Crystal, Space group, Theory, Largest purely electronic Pockels coefficient rel [pm/V]
hexagonal BaSrNi₂O₆, P6̄m2, r2SCAN and r2SCAN+U, 0.09
SrY4Si3O13, P63, DFT (r2SCAN), 0.04
tetragonal BaSr₃Ti₄O₁₂, I4mm, DFT (r2SCAN), 1.90
trigonal potassium dithionate (K₂S₂O₆), P321, DFT (r2SCAN), 0.06
orthorhombic Sc₃VO₇, C222₁, DFT (r2SCAN), 0.33
tetragonal CaAgBiF₆, P4₂nm, DFT (r2SCAN), 0.73
AlVO4, P63mc, DFT (r2SCAN), 2.06
monoclinic Ba₂Sr₃CaMg₂Si₄O₁₆, Pm, DFT (r2SCAN), 0.05